Computed values

## lithium calcium hexafluoroaluminate (LiCAF)
DD-RSH-CAM results
computed minimum direct energy gap less the fundamental gap with the dielectric-dependent range-separated hybrid DD-RSH-CAM: 0.06 eV

## rock-salt silver(I) bromide (space group Fm-3m, #225)
DD-RSH-CAM with spin-orbit coupling results
computed minimum direct energy gap less the fundamental gap with the dielectric-dependent range-separated hybrid DD-RSH-CAM: 1.50 eV

## defect chalcopyrite CdAl2Te4 (space group I-4)
DD-RSH-CAM with spin-orbit coupling results
computed minimum direct energy gap less the fundamental gap with the dielectric-dependent range-separated hybrid DD-RSH-CAM: 0.02 eV

## rubidium germanium bromide (space group R3m, #160)
DD-RSH-CAM with spin-orbit coupling results
computed minimum direct energy gap less the fundamental gap with the dielectric-dependent range-separated hybrid DD-RSH-CAM: 0.00 eV